{"compound": "loss of one H atom from adsorbed H2O to the Si/Ti-terminated Ti5Si3(0001) surface, leaving OH* and H*", "method": "optB88-vdW//rev-vdW-DF2", "remark": "the same calculation in rev-vdW-DF2 missed its lab check; the program warned about an electronic state", "Ea from the adsorbed reactant [eV]": 0.26, "saddle-point energy with respect to the gaseous reactant [eV]": -0.65}
{"compound": "reaction Ni(iPr-amd)2* → Ni(iPr-amd)* + iPr-amd* on Ni/Si-terminated NiSi(111) precovered with 3.9 I per nm²", "system": "1.54 nm² cell, iPr-amd: N,N'-diisopropylacetamidinate", "method": "RPBE//rev-vdW-DF2", "remark": "the surface itself rearranges; the layer rearranges into a higher form than its reference, and a lower one may exist; close to its periodic image, so may depend on the cell's size; the path may rise further; a lower path may have been missed; getting through the layer probably has a higher barrier; only an estimate, as no saddle converged; the reactant is unbound in this method, so this means little", "Ea from the adsorbed reactant [eV]": 3.37}
{"compound": "CC(O)O* → CO2* + C* on O-precovered Ru(10-15) (14.8 O/nm²)", "system": "slab cell with a surface area of 1.35 nm²", "method": "optB88-vdW//rev-vdW-DF2", "remark": "the same calculation in rev-vdW-DF2 missed its lab check on clean surfaces' barriers; the layer rearranges into a higher form than its reference, and a lower one may exist; the search may have missed a lower arrangement of the layer", "Ea from the adsorbed reactant [eV]": 0.57}
{"compound": "dissociative step HfBr → Hf + Br with all species adsorbed on Hf/N-terminated HfN(100)", "method": "RPBE//rev-vdW-DF2", "Ea from the adsorbed reactant [eV]": 0.65}
{"compound": "loss of one H atom from adsorbed CH3CCHC to the Al/Ru-terminated RuAl(110) surface, leaving CH2CCHC* and H*", "method": "rev-vdW-DF2", "remark": "this method missed its lab check", "Ea from the adsorbed reactant [eV]": 0.34}
{"compound": "dissociation of adsorbed MoNBr2 into adsorbed MoBr2 and N on Mo/N-terminated β-Mo2N(001)", "method": "optB88-vdW//rev-vdW-DF2", "remark": "the same calculation in rev-vdW-DF2 missed its lab check; a lower path, on which other bonds change too, may exist; a much lower path may exist", "Ea from the adsorbed reactant [eV]": 1.26}
{"compound": "reaction Ti(CH2)Cl3* → TiCl3* + CH2* on Si/Ti-terminated C54-TiSi2(131) (axes a < b < c)", "method": "optB88-vdW//rev-vdW-DF2", "remark": "the same calculation in rev-vdW-DF2 missed its lab check", "Ea from the adsorbed reactant [eV]": 0.51}
{"compound": "reaction Rh(CH2CHCHCH2)(Cp)* → Rh(Cp)* + CH2CHCHCH2* on Rh(211) precovered with 1.7 (Cp) per nm²", "system": "slab cell with a surface area of 1.78 nm²", "method": "RPBE//rev-vdW-DF2", "remark": "the layer rearranges into a higher form than its reference, and a lower one may exist; the search may have missed a lower arrangement of the layer; the reactant is unbound in this method, so this means little", "Ea from the adsorbed reactant [eV]": 0.41}
{"compound": "SiCl4* → SiCl3* + Cl* over Si-terminated NiSi2(111) in the presence of 5.2 CH2CHCH2 per nm²", "system": "slab cell with a surface area of 1.15 nm²", "method": "RPBE//rev-vdW-DF2", "remark": "the surface itself rearranges; the layer has a lower arrangement that the search missed; the search may have missed a lower arrangement of the layer; the barrier may be too low, as DFT didn't follow the whole path; the reactant is unbound in this method, so this means little", "Ea from the adsorbed reactant [eV]": 2.86}
{"compound": "the reaction Mo(N(CH3)2)4* → Mo(CH3NCH2)(N(CH3)2)3* + H* on Mo(110) precovered with 9.1 NH per nm²", "system": "1.75 nm² cell", "method": "r2SCAN+rVV10//rev-vdW-DF2", "remark": "the same calculation in rev-vdW-DF2 missed its lab check on clean surfaces' barriers; the layer rearranges into a higher form than its reference, and a lower one may exist; the layer has a lower arrangement that the search missed", "Ea from the adsorbed reactant [eV]": 0.57}
{"compound": "the reaction Sc(Me-amd)Cp2* → Sc(cyclo[CCHCHCHCH])(Me-amd)(Cp)* + H* on Al/Sc-terminated Al3Sc(111) precovered with 2.0 (Cp) per nm²", "system": "2.03 nm² cell, Me-amd: N,N'-dimethylacetamidinate", "method": "r2SCAN+rVV10//rev-vdW-DF2", "remark": "the same calculation in rev-vdW-DF2 missed its lab check on clean surfaces' barriers", "Ea from the adsorbed reactant [eV]": 1.36}
{"compound": "the reaction CHCCHC* → CCHCC* + H* on Al/Cu-terminated θ-CuAl2(101)", "method": "RPBE//rev-vdW-DF2", "Ea from the adsorbed reactant [eV]": 1.60}
{"compound": "the reaction Si2H6* → 2 SiH3* on Si-terminated tetragonal MoSi2(112) precovered with 4.0 N(CH3)2 per nm²", "system": "1.24 nm² cell", "method": "rev-vdW-DF2", "remark": "this method missed its lab check on clean surfaces' barriers; the barrier may be too high, as the path starts above the reactants' lowest state", "Ea from the adsorbed reactant [eV]": 1.38, "saddle-point energy with respect to the gaseous reactant [eV]": 1.04, "ΔΔE_TS (covered − clean, each vs. gas phase) [eV]": 0.86}
{"compound": "surface reaction NH2N_ads → NHN_ads + H_ads on single-crystal Ir(100)", "method": "rev-vdW-DF2", "remark": "this method missed its lab check", "Ea from the adsorbed reactant [eV]": 0.82}
{"compound": "bond scission in Ta(CH3)2(NH)Cl2* to give Ta(CH3)(NH)Cl2* and CH3* on the N-terminated ε-TaN(10-11) slab", "method": "RPBE//rev-vdW-DF2", "Ea from the adsorbed reactant [eV]": 0.78}
{"compound": "the reaction SiClI3* → SiClI2* + I* on Si-terminated Mo5Si3(110)", "method": "r2SCAN+rVV10//rev-vdW-DF2", "remark": "the same calculation in rev-vdW-DF2 missed its lab check", "Ea from the adsorbed reactant [eV]": 1.32, "saddle-point energy with respect to the gaseous reactant [eV]": -1.13}